According to r2SCAN+rVV10, the reaction O-SiMe(OMe)2* + H2O → O-SiMe(OH)(OMe)* + MeOH (co-reactant's ligand exchange; following O-H* + SiMe(OMe)3 → O-SiMe(OMe)2* + MeOH; the grafted Si is bonded to one O of the surface) on non-crystalline SiO₂ with 4.1 surface OH per nm² (1.45 nm² cell) (remark: one patch of a glass that a learned potential made) has a lower bound on the magnitude of the imaginary frequency at the transition state of 368 cm^-1.